Computed values

A-lanthanum oxide, Ge-H pair (Ge_{La}–H_{i}), charge +1, spin 1/2, about Cs symmetry, nucleus: La with 7 O at 2.34 to 2.68 Å, 3.46 Å from the atom with the most spin, mean of 2 alike by DD-PBE0 on HSE06 geometries (remark: this charge is never the stable one; the isotropic part lacks core polarization) -> ¹³⁹La Fermi contact hyperfine coupling 17.1 MHz, anisotropic HF constant b of ¹³⁹La (defined by A∥ = a + 2b) 0.87 MHz